[r²SCAN+rVV10] antipolar orthorhombic (Pbca) HfO₂ doped with 6.25 cat.% Yb, charge-compensated by oxygen vacancies on 1.56% of the O sites, zero pressure, one Hf₃₀Yb₂O₆₃ SQS: mean Bader charge of Yb = 2.20 e, mean Bader charge of Hf = 2.73 e, mean Bader charge of O = -1.37 e
[r²SCAN+rVV10] ytterbium-doped tetragonal ZrO₂ (space group P42/nmc) with Yb on 6.25% of its cation sites and compensating vacancies on 1.56% of its O sites, zero pressure, one Zr₃₀Yb₂O₆₃ SQS: mean Bader charge of Yb = 2.24 e, mean Bader charge of Zr = 2.70 e, mean Bader charge of O = -1.35 e
[r²SCAN+rVV10] polar orthorhombic (Pca21) Hf₀.₅Zr₀.₅O₂ with Yb on 12.5% of the cation sites and compensating vacancies on 3.12% of the O sites, zero pressure, one Hf₁₄Zr₁₄Yb₄O₆₂ SQS: mean Bader charge of Yb = 2.22 e, mean Bader charge of Hf = 2.72 e, mean Bader charge of Zr = 2.68 e, mean Bader charge of O = -1.36 e